Computed values

According to transition-state theory on PBEsol with r2SCAN+rVV10's prefactor, a single Cu adatom at an A step (with a square microfacet), with Al in every second site of its edge, of Cu(111) (remark: the same calculation in r2SCAN+rVV10 missed its lab check on barriers; the added element's arrangement is assumed) has a hop frequency per pathway along the bottom of the step at 25 °C of 1.1e+06 s⁻¹, a hop frequency per pathway along the bottom of the step at 100 °C of 2.3e+07 s⁻¹, a hop frequency per pathway along the bottom of the step at 250 °C of 7.4e+08 s⁻¹ and a hop frequency per pathway along the bottom of the step at 400 °C of 5e+09 s⁻¹.